{"compound": "W3Ag", "space_group": "P2/m, no. 10", "system": "neutral Ag_W defect (site 2 of 2), 24-atom cell", "method": "PBE", "mean outward shift of the defect site's first shell of neighbours [Å]": 0.027, "largest shift of a host atom [Å]": 0.115}
{"compound": "ScAl3N4", "space_group": "Pm-3m, no. 221", "system": "neutral V_Al defect, 32-atom cell", "method": "r2SCAN", "mean outward shift of the defect site's first shell of neighbours [Å]": 0.166, "largest shift of a host atom [Å]": 0.191}
{"compound": "SnSi2Ge3", "space_group": "P1, no. 1", "system": "neutral Ge_Sn defect (site 2 of 2), 24-atom cell", "method": "PBEsol", "mean outward shift of the defect site's first shell of neighbours [Å]": -0.110, "largest shift of a host atom [Å]": 0.150}
{"compound": "NbWTe4", "space_group": "P-6m2", "system": "neutral Te-on-Nb antisite, 24-atom cell", "method": "rev-vdW-DF2", "mean outward shift of the defect site's first shell of neighbours [Å]": 0.274, "largest shift of a host atom [Å]": 0.612}
{"compound": "KMo2AgC2", "space_group": "P-6m2", "system": "neutral Ag-on-C antisite, 24-atom cell", "method": "PBEsol", "mean outward shift of the defect site's first shell of neighbours [Å]": 0.395, "largest shift of a host atom [Å]": 0.403}
{"compound": "Cu2ZnSnS4", "space_group": "I-4", "system": "neutral Sn vacancy, 32-atom cell", "method": "PBE", "mean outward shift of the defect site's first shell of neighbours [Å]": -0.044, "largest shift of a host atom [Å]": 0.162}
{"compound": "GeBi2Te4", "space_group": "R-3m, no. 166", "system": "neutral Bi_Ge defect, 28-atom cell", "method": "rev-vdW-DF2", "mean outward shift of the defect site's first shell of neighbours [Å]": 0.125, "largest shift of a host atom [Å]": 0.194}
{"compound": "InGaAlP3", "space_group": "P3m1, no. 156", "system": "neutral V_P defect (next to 1 Al and 3 Ga), 24-atom cell", "method": "PBEsol", "mean outward shift of the defect site's first shell of neighbours [Å]": -0.120, "largest shift of a host atom [Å]": 0.361}
{"compound": "TaMo3S6Te2", "space_group": "P-6m2, no. 187", "system": "neutral V_Te defect, 36-atom cell", "method": "PBE+D3(BJ)", "mean outward shift of the defect site's first shell of neighbours [Å]": -0.066, "largest shift of a host atom [Å]": 0.084}
{"compound": "MgCd4STe4", "space_group": "Cm", "system": "neutral Te vacancy (site 2 of 4), 30-atom cell", "method": "PBE", "mean outward shift of the defect site's first shell of neighbours [Å]": -0.106, "largest shift of a host atom [Å]": 0.853}
{"compound": "CuMnSb", "space_group": "I-4m2", "system": "neutral Mn vacancy, 24-atom cell", "method": "PBEsol", "mean outward shift of the defect site's first shell of neighbours [Å]": -0.033, "largest shift of a host atom [Å]": 0.034}
{"compound": "Ru2RhNiAl4", "space_group": "R-3m, no. 166", "system": "neutral Ru_Rh defect, 32-atom cell", "method": "PBE", "mean outward shift of the defect site's first shell of neighbours [Å]": -0.021, "largest shift of a host atom [Å]": 0.021}
{"compound": "Y2GaInN4", "space_group": "R-3m, no. 166", "system": "neutral V_In defect, 32-atom cell", "method": "r2SCAN", "mean outward shift of the defect site's first shell of neighbours [Å]": 0.122, "largest shift of a host atom [Å]": 0.122}
{"compound": "MoSSe", "space_group": "P-6m2, no. 187", "system": "neutral V_Mo defect (next to 6 S), 24-atom cell", "method": "rev-vdW-DF2", "mean outward shift of the defect site's first shell of neighbours [Å]": 0.025, "largest shift of a host atom [Å]": 0.051}
{"compound": "In2MnFeO6", "space_group": "P-6m2, no. 187", "system": "neutral V_In defect, 30-atom cell", "method": "PBEsol", "mean outward shift of the defect site's first shell of neighbours [Å]": 0.294, "largest shift of a host atom [Å]": 0.362}
{"compound": "TiSi4C5", "space_group": "R3m, no. 160", "system": "neutral Si_Ti defect, 40-atom cell", "method": "PBEsol", "mean outward shift of the defect site's first shell of neighbours [Å]": -0.094, "largest shift of a host atom [Å]": 0.131}